DFT results

| Crystal | Space group | Case | Theory | Remark | Result |
|---|---|---|---|---|---|
| diamond (C) | - | C self-interstitial neighboring the C self-interstitial (C_i–C_i), in its lowest form at each charge | DFT (r2SCAN) | - | defect relaxation volume in charge state -1 at E_F = E_VBM 21.3 Å³; relaxation volume for q = -1, E_F at the CBM 20.5 Å³; biaxial strain coefficient of the defect formation energy ((001) plane, tensile positive), lowest value over all orientations, charge state -1, Fermi energy at the valence-band edge -1312 meV/%; upper bound over defect orientations of the formation energy change per unit tensile biaxial strain in the (001) plane, charge -1, Fermi level at VBM -761 meV/%; strain derivative of the defect formation energy for uniaxial stress along [110] (tensile strain positive), charge state -1, E_F at the VBM, minimum over defect orientations -779 meV/%; max ∂E_form/∂ε for [110] uniaxial stress, tension positive, maximum taken over orientations, charge state q = -1, ε_F = VBM -254 meV/% |
| monoclinic ZrO2 | P2_1/c | Cd incorporated on the Zr sublattice (Cd_Zr), in its lowest form at each charge | DD-r²SCAN | not checked against measurements | defect relaxation volume in charge state -2 at E_F = E_VBM 8.3 Å³; relaxation volume for q = -2, E_F at the CBM 7.7 Å³; dΔE_f/dε for (001) in-plane biaxial strain (positive in tension), q = -2, ε_F = 0 at the VBM -189 meV/%; formation energy change per unit tensile strain under [100] uniaxial stress, q = -2, E_F at the valence band maximum -113 meV/% |
| zincblende Si0.5Ge0.5 | F-43m | Ca interstitial defect (Ca_i), an ordered alloy, in the lowest form on its migration path | DFT-PBEsol | not checked against measurements | defect relaxation volume in charge state +2 at E_F = E_VBM 26.2 Å³; relaxation volume for q = +2, E_F at the CBM 20.0 Å³ |
| zircon (ZrSiO4) | - | O vacancy neighboring a H interstitial defect (V_O–H_i), in its lowest form at each charge | DFT (r2SCAN) | not checked against measurements | defect relaxation volume in charge state -1 at E_F = E_VBM -1.0 Å³; relaxation volume for q = -1, E_F at the CBM -5.4 Å³; dΔE_f/dε for (001) in-plane biaxial strain (positive in tension), q = -1, ε_F = 0 at the VBM 65 meV/%; strain derivative of the defect formation energy for uniaxial stress along [100] (tensile strain positive), charge state -1, E_F at the VBM, minimum over defect orientations -23 meV/%; max ∂E_form/∂ε for [100] uniaxial stress, tension positive, maximum taken over orientations, charge state q = -1, ε_F = VBM 86 meV/% |
| ZnGaInO4 | P2/m | Cr incorporated on the Ga sublattice (Cr_Ga), with its cations ordered, in its lowest form at each charge | DD-r²SCAN | not checked against measurements | defect relaxation volume in charge state +1 at E_F = E_VBM 1.0 Å³; relaxation volume for q = +1, E_F at the CBM 4.7 Å³ |
| rutile SnO2 | P42/mnm | In on Sn's site, in its lowest form at each charge | hybrid DFT (HSE06) | not checked against measurements | defect relaxation volume in charge state -1 at E_F = E_VBM 4.9 Å³; relaxation volume for q = -1, E_F at the CBM -3.9 Å³; dΔE_f/dε for (001) in-plane biaxial strain (positive in tension), q = -1, ε_F = 0 at the VBM -73 meV/%; formation energy change per unit tensile strain under [100] uniaxial stress, q = -1, E_F at the valence band maximum -15 meV/% |
| beta-Si3N4 | - | Cd incorporated on the Si sublattice (Cd_Si), in its lowest form at each charge | hybrid DFT (HSE06) | not checked against measurements | defect relaxation volume in charge state -1 at E_F = E_VBM 15.6 Å³; relaxation volume for q = -1, E_F at the CBM 13.4 Å³ |
| BN | F-43m | Fe on B's site, in its lowest form at each charge | DD-r²SCAN | not checked against measurements | relaxation volume in charge state 0 10.3 Å³; strain derivative of the formation energy in charge state 0 under tensile biaxial strain in the (001) plane -413 meV/%; ∂E_form/∂ε for [110] uniaxial loading with free lateral relaxation, tensile strain positive, charge 0 -208 meV/% |
| bcc Ta | - | Si–vacancy pair (Si_Ta–V_Ta), in the lowest form on its migration path | DFT-PBEsol | a rival form or path lies close; this method missed its lab check | V_rel -13.3 Å³ |
| 4H-SiC | - | Cl incorporated on the C sublattice (Cl_C), in its lowest form at each charge | hybrid DFT (HSE06) | not checked against measurements | defect relaxation volume in charge state +2 at E_F = E_VBM 11.1 Å³; relaxation volume for q = +2, E_F at the CBM 11.8 Å³; dΔE_f/dε for (001) in-plane biaxial strain (positive in tension), q = +2, ε_F = 0 at the VBM -373 meV/%; strain derivative of the defect formation energy for uniaxial stress along [100] (tensile strain positive), charge state +2, E_F at the VBM, minimum over defect orientations -154 meV/%; max ∂E_form/∂ε for [100] uniaxial stress, tension positive, maximum taken over orientations, charge state q = +2, ε_F = VBM -134 meV/% |
| MgO | Fm-3m | F on O's site next to N on O's site, in its lowest form at each charge | DFT (r2SCAN) | not checked against measurements | relaxation volume in charge state 0 5.3 Å³; (dE_f/dε_∥)_min over orientations, (001) biaxial strain, tension positive, q = 0 -79 meV/%; max. slope of formation energy vs. (001) biaxial tensile strain across orientational variants of the defect, charge 0 -70 meV/%; lowest slope of formation energy vs. tensile strain among defect orientations, uniaxial stress along [110], charge 0 -37 meV/%; strain sensitivity of the defect formation energy under [110] uniaxial tensile stress, signed maximum over orientations (q = 0) -32 meV/% |
| monoclinic HfO2 | - | F incorporated on the O sublattice neighboring an O vacancy (F_O–V_O), in its lowest form at each charge | hybrid DFT (HSE06) | not checked against measurements | relaxation volume in charge state 0 -0.4 Å³ |